According to r2SCAN, intergranular diffusion of zirconium along the Σ5(310)[001] symmetrical tilt boundary of bcc molybdenum (remark: this method missed its lab check) has a Zr_Mo–V_Mo pair migration barrier along [001] of 2.43 eV and a Zr_Mo–V_Mo pair migration barrier along [1-30] of 2.71 eV.